Calculated properties

| crystal | symmetry | system | method | remark | result |
|---|---|---|---|---|---|
| the reaction SiFI3* → SiFI2* + I* on Co/Si-terminated CoSi2(110) | - | - | harmonic transition-state theory on optB88-vdW//rev-vdW-DF2 | the same calculation in rev-vdW-DF2 missed its lab check on barriers | log10(k1/s⁻¹), forward step, T = 200 °C 11.8; log10(k1/s⁻¹), forward step, T = 300 °C 12.0; log10(k1/s⁻¹), forward step, T = 400 °C 12.2; log₁₀(k_−1/s⁻¹), reverse step, per site with θ = 1 for each reacting adsorbate, T = 300 °C -0.4; log₁₀ of the surface reaction probability per collision from the gas phase at 300 °C 0.0 |
| Cl:MgZnO2 (Pmc2₁) at [Cl] = 6.6×10²⁰ cm⁻³, i.e. 1.56% of the O sites | - | ordered alloy, periodic array of neutral dopants, site beside 2 Mg and 2 Zn, at the undoped r2SCAN lattice, site symmetry m, no spin-orbit coupling | TASK on r2SCAN geometries | not checked against measurements; another form is close in energy, and other methods may prefer it | scattering potential of the dopant for conduction electrons (product of cell volume and r.m.s. matrix element, wave vector change 0.56 Å⁻¹, 0.78 eV from the band edge) 63 eV Å³ |
| WSSe bilayer on the AbA BcB-to-AbA CaC sliding path, upper layer S-W-Se and lower layer Se-W-S (bottom to top) | - | under a normal load of 8 GPa, stacking sequence read from the bottom, uppercase = anion | optB86b-vdW | the same calculation in r2SCAN+rVV10 missed its lab check; sensitive to the choice of valence shells | shear soliton width (Frenkel-Kontorova model) 2.13 nm |
| c-BN | - | carbon-on-nitrogen substitution next to a hydrogen interstitial defect, charge -1, spin 1/2, about Cs symmetry, nucleus: N with 1 H at 1.04 Å and 3 B at 1.53 Å, 2.38 Å from the atom with the most spin | r2SCAN on HSE06 geometries | this charge is never the stable one; the sign means little, as η is near 1 | quadrupolar coupling constant CQ for nitrogen-14 0.41 MHz |
| loss of one H atom from adsorbed NH3 to the Ru(0001) surface, leaving NH2* and H*, at a fluorine precoverage of 11.8 atoms per nm² | - | slab cell with a surface area of 1.02 nm² | optB88-vdW//rev-vdW-DF2 | the same calculation in rev-vdW-DF2 missed its lab check on clean surfaces' barriers; the barrier may be too high, as the path starts above the reactants' lowest state | ETS − EIS, with the adsorbed reactant as initial state 2.64 eV; reverse Ea relative to isolated adsorbed products 0.83 eV; apparent activation energy relative to the gas-phase reactant 0.48 eV; transition-state destabilisation relative to the clean surface, both energies referenced to the gas (positive = less stable) 0.37 eV |
| GaP | - | molybdenum-on-gallium substitution, ground-state configuration in each charge state | DD-r2SCAN | not checked against measurements | lowest eigenvalue of the elastic dipole tensor in charge state 0 (positive for lattice expansion) 0.9 eV; middle principal value of the elastic dipole tensor Pij at q = 0 (positive = expands the crystal) 0.9 eV; maximum eigenvalue of the elastic dipole tensor Pij for q = 0 (positive = expansive) 2.3 eV |
| α-Al2O3 | - | carbon-on-aluminum substitution next to a zirconium-on-aluminum substitution, charge +1, spin 1/2, about C3 symmetry, nucleus: Al with 6 O at 1.82 to 2.14 Å, 3.19 Å from the atom with the most spin, mean of 3 alike | HSE06 | this charge is never the stable one; the isotropic part lacks core polarization | ²⁷Al principal hyperfine constant Aii (smallest in magnitude) 10.4 MHz; ²⁷Al principal hyperfine constant Aii (middle in magnitude) 10.6 MHz; aluminum-27 A-tensor principal value with the largest magnitude 14.5 MHz |
| fluorinated (-111)-oriented slab of monoclinic HfO2 with 18.3 × 10¹⁴ fluorine atoms per cm² | - | ligand transfer F* + SiHCl(CH3)2 → H* + SiFCl(CH3)2, which hands H to a top Hf atom (originally bonded to 5 F and 3 O), 1.31 nm² slab cell | r2SCAN+rVV10 | the starting site has a lower form; the surface is metastable, as it has a lower form | change in zero-point energy from the adsorbed state to the transition state 0.01 eV; zero-point contribution to the energy of the transition state above the separated reactants 0.06 eV; zero-point energy correction to the pre-reaction adsorption energy 0.04 eV |
| zinc blende BeO with Zn on 8.33% of the cation sites | - | stress-free, one quasi-random Be44Zn4O48 cell | r2SCAN+rVV10 | - | average Bader charge of Be 1.76 e; average Bader charge of Zn 1.28 e; average Bader charge of O -1.72 e |
| initially clean monoclinic WO3(001) with 3.7 O atoms per nm² replaced by S | - | 1.08 nm² slab cell | r2SCAN+rVV10 | - | number of back bonds broken in the simulation cell 0 |
| Si3N4/Al0.25Ga0.75N system (polar Al0.25Ga0.75N orientations) | - | Si atom (bonded to 3 N at 1.70 to 1.77 Å and 1 Se at 2.30 Å; bonded to the added Se; 2.1 Å into the amorphous Si3N4 from the interface at the metal face (0001) of Al0.25Ga0.75N) at an N dangling bond (backed by two Si and one Al) with Se in place of the N (charge +2; 1.4 Å into the amorphous Si3N4 from the interface at the metal face (0001) of Al0.25Ga0.75N) in a stack | r2SCAN ΔSCF on HSE06 geometries | atoms' shifts narrowly missed their lab check; one small model of the interface; includes a wider rearrangement of the stack; its carriers may lie in a trap of the stack's own; a bond of the stack has broken; the frozen core made Si's shifts 12% too large in test molecules | Si 2p BE shift (reference: mean peak position inside the amorphous Si3N4, defect absent) 0.44 eV |
| restructured C54 TiSi2(001) with 5.1 O nm⁻² adsorbed on the initially bare surface | - | 1.57 nm² slab cell | r2SCAN+rVV10 | a rebuilt layer, which a real surface needn't reach | initial-state mean Bader charge of the surface titanium atoms that go on to bond 1 added O 1.24 e; Q_Bader (mean, after modification) of surface Ti bonded to 1 added O 1.39 e; initial average length of the back bonds to silicon and titanium left intact by the modification, for surface titanium that binds 1 of the introduced oxygen atoms 2.654 angstrom; average bond length d_avg of unbroken back bonds to Si and Ti (modified surface, surface Ti bonded to 1 added O) 2.705 angstrom |
| homogeneous gas-phase protolytic reaction between Nb(CH3O)5 and N2H4 producing Nb(NH2NH)(CH3O)4 and CH3OH | - | - | ωB97X-D3(BJ) | - | reacting Nb-O bond length in reactant 1 1.90 angstrom; Nb–O Mayer bond order in the first reactant (reacting bond) 0.96; q(Nb) (Hirshfeld, reactant 1) 1.00 e; length of the reacting H–N bond in the second reactant 1.02 angstrom; Mayer bond order in reactant 2 of the H–N bond involved in the reaction 0.99 |
| β-Si3N4(0001) with 6.0 NH2/nm² and 6.0 NH/nm² | - | band of the symmetric N-H stretch of weakly hydrogen-bonded NH2 bonded to Si (3 modes per cell) at the reacting site before the step N-H* + Si(nPr)(OMe)3 → N-Si(nPr)(OMe)2* + MeOH, 1.5 nm² per periodic cell | rev-vdW-DF2 | not checked against measurements | absolute IR intensity A per cell (E-field perpendicular to the surface) 0.0 km/mol |
| HfZrO4 | Pc, monoclinic | lanthanum-on-zirconium substitution next to a titanium-on-hafnium substitution, polar orthorhombic phase, Hf and Zr in alternate (001) planes, charge -2, spin 1/2, about C1 symmetry, nucleus: Hf with 7 O at 2.05 to 2.27 Å, 3.56 Å from the atom with the most spin | HSE06 | hardly checked against measurements for such a metal; the isotropic part lacks core polarization | A_iso(¹⁷⁷Hf) 5.55 MHz; dipolar ¹⁷⁷Hf hyperfine coupling constant T (A∥ = a_iso + 2T) 0.35 MHz |
| hexagonal La2O3 | P-3m1 | Al on La's site next to interstitial H, charge -1, Cs symmetry, local vibrational mode: the 6th highest of 7, mostly of atoms other than the defect's H and Al | r2SCAN | - | fractional contribution to the mode's kinetic energy from the larger contributor of 2 oxygen atoms 1.79 Å from the defect's aluminum 0.29; mode kinetic energy fraction on O at 1.81 Å from the defect's Al 0.28; mode kinetic energy fraction on O at 1.79 Å from the defect Al atom (lower value of 2 such neighbors) 0.26; mode kinetic energy fraction on O at 1.78 Å from the defect's Al 0.12; fraction of the mode's kinetic energy localized on the defect's Al atom 0.03 |